PBEsol ΔSCF on HSE06 geometries predicts that a Ga atom (bonded to 3 N at 1.96 to 2.01 Å; 1.9 Å from the defect's centre; 1.6 Å into the Al0.25Ga0.75N from the interface at the Ga face (0001) of GaN) at an N vacancy (charge 0; spin moment 1 μB; 1.0 Å into the Al0.25Ga0.75N from the interface at the Ga face (0001) of GaN) in a stack of Al0.25Ga0.75N grown pseudomorphically on GaN(0001) (remark: atoms' shifts narrowly missed their lab check; one small model of the interface; the alloy is an ordered stand-in) has a ΔEB^initial(Ga 2p) vs. the same atom without the defect of 0.35 eV and a final-state term of ΔEB(Ga 2p) relative to the same atom in the defect-free model of -0.57 eV.